* O vacancy near the amorphous Al2O3/amorphous InGa3Zn2O8 interface, 5.2 Å into the amorphous Al2O3 from interface 1, total charge +1, reaction: H in the O vacancy → the vacancy + H on a nearby anion: HSE06 + transition-state theory with a kT/h prefactor (remark: one path at one site in one model; not checked against measurements) log₁₀ of the forward reaction rate (s⁻¹) including zero-point energy at 125 °C -17.1, log₁₀ of the forward reaction rate (s⁻¹) including zero-point energy at 400 °C -4.6
* gas-phase dissociation SnF4(thf) → SnF3(thf) + F, thf: tetrahydrofuran: ωB97M-V//ωB97X-D3(BJ) (remark: not checked against measurements) bond dissociation energy at 0 K 4.79 eV
* gas-phase dissociative ionization e⁻ + Ru(CO)(CNMe) → Ru(CO) + CNMe⁺ + 2 e⁻, CNMe: methyl isocyanide: CCSD(T)//ωB97X-D3(BJ) (remark: not checked against measurements; some of this molecule's thresholds have a large triples correction; a ground state's spin is unsure) thermochemical threshold at 0 K 13.24 eV
* wurtzite GaN with B on 8.33% of the cation sites, (0001) film at +3% biaxial strain, one quasi-random Ga44B4N48 cell: r2SCAN+rVV10 (remark: not checked against measurements) thickness coupling coefficient kt² 3.2 %
* uncovered (111) face of rhodium, surface Rh atom (bonded to 9 Rh, and to Cl of the adsorbate; level with the adsorbate-free surface's top heavy atom; one of 5 alike) beside reacted SiMeCl3 (split into CH3Cl2Si (on Rh) and Cl (on Rh)), coverage 1.01 per nm²: r2SCAN ΔSCF on r2SCAN+rVV10 geometries (remark: its lab check passed, but had no case like this; other products may be lower) Rh 3d5/2 BE (vs. E_F, one-point calibration to experiment) 306.85 eV, Rh 3d5/2 core-level shift with respect to the substrate line -0.36 eV, initial-state term of ΔE_B(Rh 3d5/2) relative to the substrate line -0.42 eV, final-state component of the Rh 3d5/2 CLS (referenced to the substrate line) 0.06 eV
* monoclinic zirconium oxide [P2_1/c, no. 14], N interstitial (N_i), charge +1, atom: O with 1 N at 1.46 Å and 3 Zr at 2.15 to 2.39 Å, 1.5 Å from the defect: HSE06 ΔSCF on r2SCAN geometries (remark: such values missed their lab check) oxygen 1s core-electron binding energy minus its value at the same site in the defect-free lattice 2.42 eV, O 1s core-level shift with respect to the site-averaged pristine bulk value 2.17 eV
* reaction SiHCl2* → SiHCl* + Cl* on Si-terminated ZrSi2(021) (axes c < a < b): optB88-vdW//rev-vdW-DF2 (remark: the same calculation in rev-vdW-DF2 missed its lab check) E_a from the adsorbed reactant 0.41 eV
* alpha-aluminium oxide, oxygen divacancy (V_O–V_O), charge -1, spin 1/2, about Ci symmetry, nucleus: Al with 5 O at 1.88 to 1.98 Å, 2.86 Å from the atom with the most spin, mean of 2 alike: r2SCAN on HSE06 geometries (remark: the isotropic part lacks core polarization) ²⁷Al isotropic hyperfine coupling constant 39.5 MHz, ²⁷Al dipolar hyperfine coupling b (A_∥ = a_iso + 2b) 2.21 MHz
* Cu(110) with one Cu atom 2.5 Å below the surface replaced by F: BEEF-vdW on rescaled rev-vdW-DF2 geometries (remark: the same calculation in rev-vdW-DF2 missed its lab check on pure metals) E_f(F_Cu) vs. HF(g) − 0.5 H2(g) and solid Cu 1.59 eV, seg. energy (ref. like site at depth 3.7 Å, negative favors this site) -0.11 eV
* non-crystalline InGaZnO4 formed by cooling at 3 kelvin per picosecond, O atom (neighbours Ga at 1.88 Å (which has 5 O), Zn at 1.96 Å (4 O), Zn at 2.02 Å (4 O), In at 2.23 Å (6 O)), defect-free, quenched sample 1: LAK ΔSCF on r2SCAN geometries (remark: not checked against measurements; a learned potential made the glass) O 1s XPS binding energy shift vs. the mean over O atoms in the defect-free film 0.47 eV
* HfCp(NMe2)3 adsorbed on bare Si0.5Ge0.5(100), with buckled dimers (p(2×2)), coverage 0.82 per nm², intact: HSE06-D3//r2SCAN+rVV10 (remark: the same calculation in r2SCAN+rVV10 missed its lab check; partly dissociated, with a bond stretched by over 18%; one random arrangement of the alloy; at best metastable, as a reacted form is lower in r2SCAN+rVV10) adsorption energy, defined as E(adsorbate/surface) − E(surface) − E(free adsorbate) -2.39 eV
* gaseous Nb(SH)2, name: bis(sulfanyl)niobium: B2GP-PLYP-D3(BJ)//ωB97X-D3(BJ) (remark: not checked against measurements; a ground state's spin is unsure) adiabatic electron affinity (AEA) 1.38 eV, anion vertical detachment energy 1.78 eV
* gas-phase electron-impact dissociative ionization LiH + e⁻ → H⁺ + Li + 2e⁻: ωB97M-V//ωB97X-D3(BJ) (remark: not checked against measurements) thermochemical threshold at 0 K 15.95 eV
* Re on Mo's site beside O on S's site in free-standing monolayer 2H-MoS2: HSE06 thermodynamically stable charge state with the Fermi level at mid-gap 1 e, maximum stable defect charge q_max 1 e, lower limit of the stable charge-state range 0.00 e
* a-InGaO (In:Ga = 1:5), In atom (with a share of the trapped electrons; neighbours O at 2.16, 2.19, 2.48 and 2.56 Å; nearest metal Ga at 2.61 Å; 1.82 Å from the defect) at an O vacancy holding one H (charge -1; as H on metal; the missing O was bonded to 3 Ga; nearest metals Ga at 1.6 Å, In at 1.8 Å, Ga at 2.1 Å, Ga at 3.1 Å and Ga at 3.4 Å): r2SCAN (remark: not checked against measurements; a learned potential made the glass; metals trap two of the electrons, and in HSE06 such forms are almost never as stable as charge +1; without the cell's charged background, about 0.2 eV higher per unit of positive charge; with the core hole its sign may differ) In 1s binding energy shift in the initial-state approximation, relative to the In mean in the pristine film 0.03 eV, initial-state indium 1s core-electron binding energy minus that of the same atom without the defect -0.29 eV
* loss of a C atom from CH2C* to the Ir(211) surface, leaving CH2* + C*: RPBE//rev-vdW-DF2 (remark: not checked against measurements) reaction energy for separately adsorbed reactants and products 0.04 eV
* monoclinic ZrO2, space group P21/c, doped with magnesium (3.12% of cation sites) and containing 1.56% compensating oxygen vacancies, clamped to the polar phase's (111) plane at +3% biaxial strain, in its own lowest orientation, one quasi-random Zr31MgO63 cell: r2SCAN (remark: not checked against measurements) average clamped static dielectric constant 21.4, ε_⊥ at constant strain (long axis ≈55°, twofold axis ≈55° to the film normal, normal within the obtuse monoclinic angle) 21.1, average ion-clamped dielectric constant ε_∞ 4.89, smallest principal static relative permittivity, strain-clamped 17.7, intermediate principal value of the clamped static dielectric tensor 22.1, greatest principal value of the static relative permittivity tensor at zero strain change 24.4
* SiCl2OCH(CH3)2* dissociation into SiClOCH(CH3)2* and Cl* on the Si-terminated C49-TiSi2(021) surface (a < c < b): harmonic transition-state theory on RPBE//rev-vdW-DF2 (remark: the barrier may be too low, as DFT didn't follow the whole path) 200 °C forward rate constant, log10(k/s⁻¹) 9.8, 300 °C forward rate constant, log10(k/s⁻¹) 10.4, 400 °C forward rate constant, log10(k/s⁻¹) 10.8, lg(k_rev/s⁻¹) at 300 °C, site-normalised, unit coverages 5.4
* zinc-blende BP [F-43m], Ga on B's site, neutral: PBEsol (partly with r2SCAN force constants) + T-matrix and Boltzmann transport (remark: the same calculation in r2SCAN missed its lab check) critical defect density n_c for a 10% loss of lattice thermal conductivity (LTC) at room temperature 1.4e+18 per cm³, critical defect density n_c for a 50% loss of lattice thermal conductivity (LTC) at room temperature 3.4e+19 per cm³
* amorphous Si3N4 with 4.3 NH2 and 4.3 NH per 100 Å² of surface, reaction [C2H4S2]H* + MoO2Cl2 → [C2H4S2]MoO2Cl* + HCl at a full inhibitor layer of 1,2-ethanedithiol (bound by ethanedithiol + NH2* → C2H5S2* + NH3; 3.4 per nm²), less one molecule per cell,, 1.16 nm² cell, gas at 10 Pa: transition-state theory on optB88-vdW//r2SCAN+rVV10 (remark: not checked against measurements; its edge-sharing tetrahedra may be unusually reactive; one patch of a glass that a learned potential made; the reference layer relaxed to a lower form; the slab has a lower form; with estimated vibrations) log10 of the net turnover frequency in s⁻¹ at 250 °C, neglecting competing reactions -1.4, log10 of the net turnover frequency in s⁻¹ at 400 °C, neglecting competing reactions -1.2, log10 of the net turnover frequency in s⁻¹ at 550 °C, neglecting competing reactions -1.1
* aqueous cleavage of the Hf-N bond of Hf(NH2)3-NHHf(NH2)3 (a cluster model of a nitrogen-rich nitride of Hf) by H3PO4, 3 further explicit waters, etchant at 1 mol/L, an alternative to the lowest path found, a path on which the metal first binds the new group: ωB97M-V/SMD//B3LYP-D4 (remark: this method missed its lab check; the metal has fewer neighbors than in many solids, so may react far more easily than its film; the metal may hold too few waters; ωB97M-V's barriers on metals are below measured ones; forms with a further bridge, which can be much lower, were left out) ΔG‡ at 25 °C (maximum rise in G from the reactants or any prior minimum) 87.7 kJ mol⁻¹
* bare NiSi(010), in the setting Pnma, whose b is the shortest axis, Sn atom (bonded to 4 Cl, and to Si of the surface) of intact adsorbed SnCl4, coverage 0.89 per nm²: RPBE ΔSCF on r2SCAN+rVV10 geometries (remark: its lab check passed, but had no case like this; the thin slab distorts; the surface is metastable, as it has a lower form; partly dissociated, with a bond stretched by over 18%; its calibration, in a metal, may not carry over; at best metastable, as a reacted form is lower) Sn 3d5/2 BE (vs. E_F, one-point calibration to experiment) 486.33 eV
* gas-phase reaction [W(NH2)5]2 → 2 W(NH2)5: r2SCAN-D4//PBE0-D3(BJ) (remark: not checked against measurements; a ground state's spin is unsure) ΔH_298K of dissociation 59.7 kJ mol⁻¹
* organosilicate glass (SiCOH) with two methyl groups to three Si (modelled as Si27C18O45H54), reaction Si-CH3 + H2S → Si-SH + CH4 of one molecule with one Si-CH3 bond, at one 1.84 Å bond picked for a low transition state, with the attacked Si bonded to 3 O and 1 C, and the leaving C to 3 H and 1 Si at angles of 109°, 112° and 112° to the bond: r2SCAN+rVV10 (remark: barely checked against measurements; the glass is a bond-switching model; probably about 0.2 eV too low, to judge by coupled cluster on molecules) transition state energy E_TS (referenced to the free gas and pristine glass) 2.02 eV, energy barrier relative to the most stable pre-reaction complex at the bond 2.28 eV
* one In atom on free-standing graphene with a six-atom hole (one ring) whose 6 rim atoms are replaced by O: rev-vdW-DF2 on r2SCAN+rVV10 geometries (remark: not checked against measurements; leaving the opening costs more) through-sheet diffusion barrier from where the atom lands 0.01 eV
* uncovered (0001) face of ruthenium, C atom (in C2H6NSi; bonded to 3 H and N; one of 2 alike) of reacted SiH3(NMe2) (split into C2H6NSi (on Ru) and 3 × H (on Ru)), coverage 0.99 per nm²: r2SCAN+rVV10 (remark: other products may be lower) shortest C–H bond 1.09 Å, maximum bond distance r_max(C–H) 1.10 Å, interatomic distance between bonded C and N atoms 1.45 Å, vertical offset Δz from the highest non-H atom of the pre-adsorption surface 4.1 Å
* substitutional S on Al sites at the RuAl(110)/3C-SiC(111) interface (Si-terminated SiC), substituting on the most open Al site, one solute atom per 1.64 nm², matched at 13:20 surface cells, rotated by 16.1°, SiC strained by 0.8% and -1.3%: r2SCAN (remark: not checked against measurements; an idealized interface, with no sites tried inside the SiC; the host has moments that may be an artifact) solute segregation energy, referenced to a substitutional site in bulk RuAl (negative values favour segregation) -0.23 eV
* gas-phase dissociative ionization e⁻ + MoO2(NEt2) → MoO2⁺ + NEt2 + 2 e⁻: r2SCAN-D4//ωB97X-D3(BJ) (remark: not checked against measurements) thermochemical threshold at 0 K 12.42 eV
* hcp Ru(0001) / about 5 Å of melt-quenched TiN / hcp Ru(0001) junction, mean of 3 small samples, listed from the bottom up, close-packed rows parallel: r2SCAN (remark: this method missed its lab check; a learned potential made the glass; the film has reacted with the leads) rigid work of separation at the weakest rigid cut 4.04 J m-2, relaxed work of separation at the weakest rigid cut 2.95 J m-2
* zinc-blende indium monophosphide, Be-for-In substitution (Be_In), charge -1, no free-carrier scattering, 1e20 defects/cm³: r2SCAN + T-matrix and Boltzmann transport (remark: this method missed its lab check on dopants that give free carriers; the defect's scattering is probably a little low) ⟨τ_ph-def⁻¹⟩ at 0.5 THz 0.052 ns⁻¹, ⟨τ_ph-def⁻¹⟩ at 1 THz 1.1 ns⁻¹, ⟨τ_ph-def⁻¹⟩ at 1.5 THz 7.8 ns⁻¹, ⟨τ_ph-def⁻¹⟩ at 2 THz 35 ns⁻¹, ⟨τ_ph-def⁻¹⟩ at 3 THz 76 ns⁻¹
* aqueous half-reaction [Cu(C3H2O4)(H2O)3] + e⁻ ⇌ [Cu(C3H2O4)(H2O)2]⁻ + H2O, ligand, in any protonation state: malonate: ωB97M-V/SMD//B3LYP-D4 with no outer waters and a literature proton hydration energy (remark: this method missed its lab check; the method's mean absolute error on like measurements is 0.49 V) standard redox potential (vs. SHE) 0.07 V
* gas-phase reaction BCl2(NEt2) → BCl2(NHEt) + C2H4: transition-state theory on CCSD(T)//PBE0-D3(BJ) (remark: not checked against measurements) log10 k∞ (s⁻¹) at 200 °C -24.5, log10 k∞ (s⁻¹) at 300 °C -17.7, log10 k∞ (s⁻¹) at 400 °C -12.9